C18H12BrN5O (P-1, triclinic) by r²SCAN+rVV10 => closest C–H contact distance 1.08 Å, closest C–N contact distance 1.15 Å, closest C–O contact distance 1.22 Å, nearest-neighbour spacing d(N–N) 1.29 Å, nearest-neighbour spacing d(C–C) 1.38 Å, closest C–Br contact distance 1.90 Å
Hf6Fe5Ir (Cmmm) by r2SCAN => closest Hf–Fe contact distance 2.71 Å, closest Hf–Ir contact distance 2.76 Å
SrHgNiF6 (P-31c, trigonal) by r²SCAN+U => closest Ni–F contact distance 2.01 Å, closest Hg–F contact distance 2.30 Å, closest Sr–F contact distance 2.44 Å
LiSH·H2O (C2/m, monoclinic) by r²SCAN+rVV10 => closest O–H contact distance 0.99 Å, closest H–S contact distance 1.35 Å, closest Li–O contact distance 2.02 Å